crystal	space group	case	method	remark	result
monoclinic HfO2	P21/c	interstitial H next to interstitial O, net spin 1 μB at charge +2 and 0 μB at charge +1, in a metastable form at charge +2	DD-r2SCAN	the pair isn't bound at some charges; one charge is only metastable; the host itself traps this carrier about as well	(2+/+) level relative to the valence band maximum 0.51 eV; (2+/+) level's depth below the conduction band minimum 6.07 eV
ordered Hf0.5Zr0.5O2	Pc	(Y_Hf + V_O) complex, alloy with ordered site occupancies, energetically preferred defect structure taken separately for each charge	r2SCAN	its two charges lie on unlike sites or axes; not checked against measurements	(0/-) level relative to the valence band maximum 3.55 eV; rate of change with pressure of E_T − E_V for the (0/-1) level 3 meV/GPa; pressure coefficient of the energy separation from the (0/-1) level up to the CBM 10 meV/GPa